## Pnma GeSe(100)/Pnnm InS(010)
r2SCAN+rVV10 results
interface separation energy: 0.536 J/m²
shortest nearest-neighbour distance across the interface: 2.38 Å
interface dipole: -2.53 eV

## Fm-3m TaC(100)/I4/mcm Ir3Si(001)
r2SCAN+rVV10 results
interface separation energy: 4.26 J/m²
shortest nearest-neighbour distance across the interface: 2.08 Å
junction contact potential: -1.56 eV

## P63/mmc Zr(0001)/R-3m PtCoO2(0001)
r2SCAN+rVV10 results
interface separation energy: 7.14 J/m²
shortest nearest-neighbour distance across the interface: 2.50 Å
junction contact potential: -0.886 eV

## I4/mcm Ni2B(110)/P63/mmc Ti2GaC(0001)
r2SCAN+rVV10 results
interface separation energy: 5.07 J/m²
shortest nearest-neighbour distance across the interface: 2.31 Å
junction contact potential: -0.0348 eV

## Pa-3 PdSb2(100)/P42/mnm ZnF2(110)
r2SCAN+rVV10 results
remark: this method failed a lab check: work of separation
interface separation energy: 0.603 J/m²

## P-6m2 NbN(10-10)/Pmmn Ag3Sn(001)
r2SCAN+rVV10 results
interface separation energy: 1.33 J/m²
shortest nearest-neighbour distance across the interface: 2.17 Å
junction contact potential: 1.09 eV

## F-43m InSb(110) on Pnma MoO3(100)
r2SCAN+rVV10 results
interface separation energy: 0.261 J/m²
shortest nearest-neighbour distance across the interface: 2.06 Å
interface dipole: -2.09 eV

## Fm-3m Cu(100) on Cmcm LaRh(010)
r2SCAN+rVV10 results
interface separation energy: 2.16 J/m²
shortest nearest-neighbour distance across the interface: 2.61 Å
junction contact potential: 1.78 eV

## Fm-3m Pt(111) on F-43m InP(110), fit 4
r2SCAN+rVV10 results
remark: this method failed a lab check: work of separation
interface separation energy: 2.71 J/m²

## Im-3m Ta(110)/I-4 InPS4(100)
r2SCAN+rVV10 results
remark: this method failed a lab check: work of separation
interface separation energy: 3.59 J/m²

## I4/mcm CuAl2(211)/Fm-3m Cu(110), coincidence cell 4
r2SCAN+rVV10 results
interface separation energy: 3.07 J/m²
shortest nearest-neighbour distance across the interface: 2.30 Å
junction contact potential: -0.295 eV

## R-3 Zn2SiO4(21-31)/P-3m1 Ge2Sb2Te5(0001)
r2SCAN+rVV10 results
interface separation energy: 0.453 J/m²
shortest nearest-neighbour distance across the interface: 2.66 Å
interface dipole: 1.06 eV

## Fm-3m Pt(111)/R-3m HgIn(01-12)
r2SCAN+rVV10 results
interface separation energy: 2.96 J/m²
shortest nearest-neighbour distance across the interface: 2.66 Å
junction contact potential: 1.80 eV

## I41/amd Sn(101)/P21/m TaS3(10-1)
r2SCAN+rVV10 results
interface separation energy: 0.456 J/m²
shortest nearest-neighbour distance across the interface: 2.77 Å
junction contact potential: -0.848 eV

## P63/mmc NiAs(10-10)/Im-3m Ta(110)
r2SCAN+rVV10 results
interface separation energy: 3.43 J/m²
shortest nearest-neighbour distance across the interface: 2.56 Å
junction contact potential: 0.00909 eV

## P-6m2 GaSe(0001)/P21/c Ag2SiS3(10-1)
r2SCAN+rVV10 results
interface separation energy: 0.211 J/m²
shortest nearest-neighbour distance across the interface: 2.77 Å
interface dipole: -0.400 eV